alpha-quartz SiO2 in P3221, (0001) surface, 7.3 Å film | r²SCAN | E_vac − E_CBM 4.63 eV [observed: SiO2 (amorphous): electron affinity 0.9 eV (298 K)]
MgZnO2 (11-20) surface in P3m1, trigonal, 6.6 Å film | LDA | E_vac − E_CBM 4.07 eV
GeSi2N4 (010) surface in P21/m, monoclinic, 6.0 Å film | HSE06@PBE | E_vac − E_CBM 4.09 eV
CdGeAs2, (110) film, about 8 Å thick (on the ordered crystal's own axes), with P for the outermost As | PBE+D3 | E_vac − E_CBM 4.33 eV
MgZnTe2 in P3m1, (11-20) surface, 4.4 Å film | HSE06@PBE | E_vac − E_CBM 2.73 eV
Ca2PbO4 (calcium plumbate) in Pbam, orthorhombic, (010) facet, 5.0 Å film | GGA-PBE | E_vac − E_CBM 3.29 eV
anti-CdCl2-type cesium oxide (11-20) surface, 4.1 Å film | LDA | E_vac − E_CBM 1.53 eV [observed: Cs2O (R-3m): electron affinity 0.6 eV (approximate)]
NaAsF6, (001) film, about 8 Å thick (on the ordered crystal's own axes), with Cl for the outermost F | GGA-PBEsol | E_vac − E_CBM 4.49 eV
Ga6Se3Te2S, Te_Se (q = 0) (site 1 of 2) in a sheet, 36-atom cell | WC (remark: doubtful) | E_vac − E_CBM 3.52 eV
Ga2NP in R3m, (11-20) surface, 3.6 Å film | GGA-PBE | E_vac − E_CBM 3.42 eV
Nb2AsP (010) surface in Pc, monoclinic, 14.3 Å film | WC | E_vac − E_CBM 3.87 eV
Tl2VCS (11-20) surface in P-6m2, hexagonal, 5.1 Å film | r²SCAN+rVV10 | E_vac − E_CBM 3.58 eV